cubic MgRh3Be (Pm-3m), (211) face / r2SCAN+rVV10 / surface energy 1.42 J/m²
cubic BiBAsO3(BO3) (P2_13), (110) face / r2SCAN meta-GGA (remark: perhaps lowered by a distortion) / surface energy 0.51 J/m²
trigonal VSb2I2 (P-3m1), (0001) face / r2SCAN+rVV10 / surface energy 0.12 J/m²
triclinic Cu11Au7Si2 (P1), (10-1) face / r2SCAN meta-GGA / surface energy 1.22 J/m²
schafarzikite-type MgSb2O4, (100) face / r2SCAN meta-GGA / surface energy 0.50 J/m²
orthorhombic KCuHfS3 (Cmcm), (011) face / r2SCAN meta-GGA / surface energy 0.49 J/m²
Mo3S3Br (R-3), (10-11) surface / r2SCAN meta-GGA / surface energy 0.34 J/m²
trigonal LaHfSbO6 (P312), (0001) face / r2SCAN meta-GGA / surface energy 1.11 J/m²
hexagonal BeMo2N4 (P6_3/mmc), (10-10) face / r2SCAN meta-GGA / surface energy 0.69 J/m²
triclinic PdIn14Ge6S28 (P-1), (100) face / r2SCAN meta-GGA / surface energy 0.26 J/m²
Ta7WSi16 (P222), (101) surface / r2SCAN meta-GGA / surface energy 1.75 J/m²
monoclinic Ag2CdSnSe2S2 (Pc), (010) face / r2SCAN+rVV10 / surface energy 0.35 J/m²
trigonal Ti4Pt2B9 (P3m1), (0001) face / DFT (PBEsol) / surface energy 2.07 J/m²
monoclinic Mn2Ti2F15 (P2_1), (20-1) face / r2SCAN+U+rVV10 (remark: perhaps lowered by a distortion) / surface energy 0.27 J/m²
tetragonal Zr4NbGe3 (I4/mcm), (411) face / r2SCAN meta-GGA / surface energy 1.89 J/m²
1T-hafnium(IV) sulfide, (0001) face / r2SCAN+rVV10 / surface energy 0.16 J/m²